## Hf12TeS3 in P1
SevenNet-l3i5 (machine-learned potential) results
highest zone-center phonon frequency of the computed cell: 265.3 1/cm

## Au3Ag in P63/mmc, (0001) surface plane, 7.2 Å slab
EAM (force field) results
γ_surf: 0.95 J m-2

## NiAl3 in Pmmm, Zn substituting for Ni, 1 in 8
BEEF-vdW results
N(E) within ~0.4 eV of E_F: 0.385 states/eV per atom

## BaSrIn in F-43m, (110) surface plane, 5.8 Å slab
MACE-MPA-0 (machine-learned potential) results
γ_surf: 0.30 J m-2

## RhBiSe in P213, (001) surface, 6.3 Å film
MS1 results
remark: doubtful: it includes the strain energy of another functional's geometry
γ_surf: 0.74 J m-2

## Sc3GaO in P63/mmc, (10-10) surface, 15.8 Å film
HSE06 results
remark: doubtful: it includes the strain energy of another functional's geometry
γ_surf: 1.28 J m-2

## Cu2MnGeS4 in Pmn21, neutral Cu-on-Ge antisite, 32-atom cell
HISS results
calculated widest band gap in the vicinity of the Fermi level: 1.409 eV
calculated E_gap (HOMO-LUMO): 0.257 eV
cell spin magnetic moment: 17 μ_B
maximum atom-resolved spin moment: 4.400 μ_B
experiment: undoped Cu2MnGeS4 (Pmn21): band gap = 1.9 eV

## PdZrWSe6, neutral tungsten antisite on the selenium site (WSe) (site 3 of 6) in a sheet, periodic cell with 27 atoms
LDA results
N(E) within ~0.4 eV of E_F: 0.338 states/eV per atom

## IrCo2Ni, film, in (11-20) orientation,, ~8 Å thick, outermost Co replaced by Rh
PBEsol results
electron work function: 4.83 eV

## CdAt3 in C2, neutral astatine vacancy (VAt) (site 2 of 4), periodic cell with 32 atoms
DD-r2SCANH results
calculated widest band gap in the vicinity of the Fermi level: 2.106 eV
cell spin magnetic moment: 1 μ_B
maximum atom-resolved spin moment: 0.283 μ_B

## HfCrFeAl in F-43m, (110) surface plane, 8.6 Å slab
r²SCAN results
remark: doubtful
electron work function: 4.37 eV

## CrRu2 in C2/m, (100) surface plane, 9.3 Å slab
v2-sregTM results
electron work function: 4.50 eV